## RuTeSe (space group #31)
DFT-r2SCAN results
calculated band gap: 0.71 eV

## HfMoO5 (space group #6)
HSE06@PBE results
calculated band gap: 2.10 eV

## Sn4PtTe10 (space group #164)
DFT (LDA) results
remark: doubtful: it includes the strain energy of another functional's geometry
ΔH_f: -0.17 eV/atom

## HfZr2TiSe8 (space group P-4m2)
DFT-PBE results
remark: without LO-TO splitting
highest phonon wavenumber at q = 0 (without LO–TO splitting): 230 cm^-1